DFT results

| formula | symmetry | system | functional | work function Φ [eV] |
|---|---|---|---|---|
| MgCr₃(SO₄)₆ | R3, #146 | (011̄2) surface plane, 2 O (out of 3 O) termination above O | r²SCAN | 8.02 |
| Tb2Al3Si2 | C2/m | (11-2) surface, ending in Si over Tb2Al3 | r²SCAN | 3.82 |
| BaRh2In5 | Immm | (011) surface, ending in Ba over In | r²SCAN | 2.30 |
| half-Heusler HoAuPb | - | (111) surface plane, Ho termination above Au | r²SCAN | 3.22 |
| Tb₆FeSb₂ | P6̄2m, #189 | (0001) surface plane, Tb₃Sb₂ termination above Tb₃Fe | r2SCAN+rVV10 | 3.27 |
| filled skutterudite LaRu₄Sb₁₂ | - | (110) surface plane, a half-occupied layer of Sb termination above Sb | r²SCAN | 4.58 |
| Ho₂Pd₂In | P4/mbm, #127 | (100) surface plane, a half-occupied layer of In termination above Pd | r²SCAN | 3.94 |
| SmFeSi | P4/nmm, #129 | (001) surface plane, Sm termination above Si | r²SCAN | 2.34 |
| Cu₂HgIn₂S₅ | Cm, #8 | (100) surface plane, CuS termination above InS | r²SCAN | 5.69 |
| Y₃Rh₂Si₃ | Cmcm, #63 | (001) surface plane, Y termination above Rh | r²SCAN | 2.81 |
| Pd3Tl2S2 | R-3m | (01-12) surface, ending in S over 2 Pd | r²SCAN | 5.58 |
| γ′-Ni₃Ga | - | (110) surface plane, NiGa termination above 2 Ni | r²SCAN | 4.44 |